formula, space group, system, method, remark, result
niobium diboride, #191, iron-on-niobium substitution, optB86b-vdW on r2SCAN geometries, not checked against measurements, solution energy of Fe relative to bulk Fe and bulk Nb 2.11 eV
silicon-rich amorphous SiN:H network in which H makes up 13% of the atoms (Si52N56H16 cell), -, "one Ar atom, deepest energy well in a single cell, centered 2.39 Å from the closest atom of the undisturbed matrix, with a closest contact of 2.58 Å between Ar and H", r2SCAN on r2SCAN+rVV10 geometries, not checked against measurements; the glass is a bond-switching model, "binding energy of the dissolved species in the host (free gas as zero, negative if bound) 0.15 eV"